{"compound": "In2Ga2AsSb3", "space_group": "Pm", "system": "neutral As interstitial, 32-atom cell", "method": "MS1", "computed energy of the lowest unoccupied state relative to the highest occupied state [eV]": 0.049}
{"compound": "zincblende boron phosphide", "system": "copper dopant on a boron site, 12.5% Cu doping", "method": "SOGGA", "computed energy of the lowest unoccupied state relative to the highest occupied state [eV]": 0.000}